Simulation summary

Q: What does r2SCAN give for Y3Rh3Ga8 [Immm]?
A: The γ (most stable face and termination) is 1.17 J/m2 and the electron work function for the energetically most favorable surface orientation and termination is 4.26 eV.

Task: estimate the r2SCAN result for LaIrGe [I41md].
Answer: γ (most stable face and termination) 0.97 J/m2

Task: estimate the r2SCAN result for Rh2FeU [P4/mmm, tetragonal].
Answer: γ (most stable face and termination) 1.59 J/m2 and electron work function for the energetically most favorable surface orientation and termination 3.76 eV

Q: What does r2SCAN give for InAu5Cu2 [I4/mmm, tetragonal]?
A: The γ (most stable face and termination) is 0.60 J/m2.

Q: What does r2SCAN+rVV10 give for Sc4SbTe4 [C2/m, monoclinic]?
A: The γ (most stable face and termination) is 0.48 J/m2 and the electron work function for the energetically most favorable surface orientation and termination is 4.34 eV.

Task: estimate the r2SCAN result for Sn2CuPd6 [P42/mnm, tetragonal].
Answer: γ (most stable face and termination) 1.15 J/m2 and electron work function for the energetically most favorable surface orientation and termination 4.68 eV

Task: estimate the r2SCAN+rVV10 result for In3Sc10Te3 [P-62m, hexagonal].
Answer: γ (most stable face and termination) 0.68 J/m2 and electron work function for the energetically most favorable surface orientation and termination 3.37 eV

Task: estimate the r2SCAN+rVV10 result for SnGaSr [P63/mmc, hexagonal].
Answer: γ (most stable face and termination) 0.88 J/m2